Simulation summary

| compound | space group | method | bulk modulus B [GPa] |
|---|---|---|---|
| ordered Si0.5Ge0.5 | Pmma, orthorhombic | DFT (PBEsol) | 81 |
| KIrTe2 (potassium iridium telluride) | P-3m1, trigonal | DFT (r2SCAN) | 51 |
| NaAg3HfTe4 (sodium silver hafnium telluride) | P-43m, cubic | DFT (r2SCAN) | 29 |
| Nd-Mn-Re-Ga compound Nd2MnReGa2 | P-4m2, tetragonal | PET-OMat-S (machine-learned potential) | 69 |